Simulation summary

Calculations on Zn2Ba2OSe2F2 in I4/mmm, No. 139 with SevenNet-l3i5 (machine-learned potential) yield an elastic constant C44 of 19.02 GPa, a Poisson's ratio νH in the Hill approximation of 0.354, a longitudinal wave velocity of the polycrystalline aggregate of 4.071 km s⁻¹, a vt (polycrystal) of 1.936 km s⁻¹ and a Debye characteristic temperature from elastic data of 238.8 K.
Calculations on Ca5Sb2OTe in P4/mmm, No. 123 with SevenNet-0 (machine-learned potential) yield an elastic constant C44 of 18.23 GPa, a Poisson's ratio νH in the Hill approximation of 0.294, a longitudinal wave velocity of the polycrystalline aggregate of 4.245 km s⁻¹, a vt (polycrystal) of 2.295 km s⁻¹ and a Debye characteristic temperature from elastic data of 251.9 K.
Calculations on InPdTiZr in P4mm, No. 99 with MACE-MPA-0 (machine-learned potential) yield an elastic constant C44 of 55.33 GPa, a Poisson's ratio νH in the Hill approximation of 0.358, a longitudinal wave velocity of the polycrystalline aggregate of 4.359 km s⁻¹, a vt (polycrystal) of 2.048 km s⁻¹ and a Debye characteristic temperature from elastic data of 257.6 K.
With PET-MAD-S 1.6 (machine-learned potential), we obtain for YCu2Si in P63/mmc an elastic constant C44 of 72.71 GPa, a Poisson's ratio νH in the Hill approximation of 0.246, a longitudinal wave velocity of the polycrystalline aggregate of 5.648 km s⁻¹, a vt (polycrystal) of 3.279 km s⁻¹ and a Debye characteristic temperature from elastic data of 426.0 K.
Calculations on TaBa2O4 in I4/mmm, No. 139 with SevenNet-0 (machine-learned potential) yield an elastic constant C44 of 31.34 GPa, a Poisson's ratio νH in the Hill approximation of 0.293, a longitudinal wave velocity of the polycrystalline aggregate of 4.219 km s⁻¹, a vt (polycrystal) of 2.282 km s⁻¹ and a Debye characteristic temperature from elastic data of 296.5 K.
Calculations on Zn2PBr in I-42d, No. 122 with PET-OMat-S (machine-learned potential) yield an elastic constant C44 of 17.21 GPa, a Poisson's ratio νH in the Hill approximation of 0.319, a longitudinal wave velocity of the polycrystalline aggregate of 3.793 km s⁻¹, a vt (polycrystal) of 1.956 km s⁻¹ and a Debye characteristic temperature from elastic data of 224.8 K.
Calculations on Cu2TiZrSi4 in P4mm, No. 99 with PET-OMAD-S (machine-learned potential) yield an elastic constant C44 of 109.1 GPa, a Poisson's ratio νH in the Hill approximation of 0.239, a longitudinal wave velocity of the polycrystalline aggregate of 6.580 km s⁻¹, a vt (polycrystal) of 3.853 km s⁻¹ and a Debye characteristic temperature from elastic data of 525.1 K.
With PET-OMat-S (machine-learned potential), we obtain for MgBa4 in I4/m, No. 87 an elastic constant C44 of 7.56 GPa, a Poisson's ratio νH in the Hill approximation of 0.240, a longitudinal wave velocity of the polycrystalline aggregate of 2.238 km s⁻¹, a vt (polycrystal) of 1.310 km s⁻¹ and a Debye characteristic temperature from elastic data of 113.5 K.
Calculations on NaGaSi in P63/mmc with SevenNet-l3i5 (machine-learned potential) yield an elastic constant C44 of 5.36 GPa, a Poisson's ratio νH in the Hill approximation of 0.327, a longitudinal wave velocity of the polycrystalline aggregate of 4.541 km s⁻¹, a vt (polycrystal) of 2.305 km s⁻¹ and a Debye characteristic temperature from elastic data of 270.2 K.
Calculations on SrMgAgSn2 in I-4m2 with PET-OMat-S (machine-learned potential) yield an elastic constant C44 of 22.19 GPa, a Poisson's ratio νH in the Hill approximation of 0.287, a longitudinal wave velocity of the polycrystalline aggregate of 3.520 km s⁻¹, a vt (polycrystal) of 1.925 km s⁻¹ and a Debye characteristic temperature from elastic data of 212.7 K.
With GFN1-xTB (tight binding), we obtain for Ga6NP4As in R3, No. 146 an elastic constant C44 of 30.69 GPa, a maximum phonon frequency at Γ (simulation cell) of 365.2 cm-1, a Poisson's ratio νH in the Hill approximation of 0.267, a calculated Vickers hardness (empirical relation) of 5.684 GPa, a longitudinal wave velocity of the polycrystalline aggregate of 5.335 km s⁻¹ and a vt (polycrystal) of 3.006 km s⁻¹.
Calculations on Zn7S4Se3 in R3m, No. 160 with Stillinger-Weber (force field) yield an elastic constant C44 of 29.31 GPa, a Poisson's ratio νH in the Hill approximation of 0.334, a longitudinal wave velocity of the polycrystalline aggregate of 5.205 km s⁻¹, a vt (polycrystal) of 2.600 km s⁻¹ and a Debye characteristic temperature from elastic data of 314.1 K.